B3LYP-D4/C-PCM with no outer waters run on [Si(C6H5O7)(OH)3]²⁻(aq), trigonal bipyramidal, singlet, ligand bound by 1 alcohol O and 1 carboxyl O, protonated at carboxyl O; ligand, in any protonation state: citrate finished: bond length from Si to the ligand's alcohol O = 1.701 Å, bond length from Si to the ligand's carboxyl O = 1.968 Å, shortest bond length from Si to hydroxide = 1.660 Å, longest bond length from Si to hydroxide = 1.704 Å